Computed values

Compound	Case	Method	Remark	Result
bismuth at the Σ19 (116)[1-10] symmetric tilt boundary of body-centered cubic Mo	Γ = 1/0.61 atoms/nm²	RPBE	only its sign in r2SCAN was checked against measurements	Rice-Wang change in the work of separation per solute atom (negative if embrittling) (solute left where the cleavage finds it) -1.64 eV
Mo at the Σ3 (112)[1-10] symmetric tilt grain boundary in fcc Cu	one solute atom per 0.63 nm²	DFT-PBEsol	only its sign in r2SCAN was checked against measurements	Rice-Wang change in the work of separation per solute atom (negative if embrittling) (solute at its most stable site on either fracture surface) 0.15 eV